DFT results

compound, space group, system, functional, mean atomic volume [Å³/atom]
lanthanum cobalt silicide LaCo₉Si₄, I4/mcm, -, DFT-PBEsol, 11.9
iron rhodium oxide FeRhO₃, R3c, -, r²SCAN+U, 10.4
Ag4CoS3, Cc, -, r²SCAN+rVV10, 19.1
MgNb₃Fe₈ intermetallic, P3m1, -, DFT-r2SCAN, 13.6
LaHfSbO₆, P312, -, r²SCAN+rVV10, 14.3
manganese iron iridium oxide MnFe₂IrO₆, Pna2₁, -, r²SCAN+U, 11.0
zinc manganese selenide ZnMnSe₂, I-42d, -, DFT-r2SCAN, 23.8
Zn7Mo6O24, P-1, -, r²SCAN+U, 13.8
LaMg₂MnGaP₄, P2₁/m, -, r²SCAN+rVV10, 19.8
MgSc2Te4, Fd-3m, -, r²SCAN+rVV10, 31.3
ScZr2NbFe8, R3m, -, r²SCAN+rVV10, 14.3
CuAl₂SiTe₆, P2₁, -, r²SCAN+rVV10, 31.7
RuSi₂O₆, P2₁, -, DFT-r2SCAN, 12.5
titanium tantalum nitride TiTaN₃, C2/m, -, DFT-r2SCAN, 13.6
ZnP, Pbca, no spin, r²SCAN+rVV10, 17.0
PdIn2Se4, R-3m, -, r²SCAN+rVV10, 26.1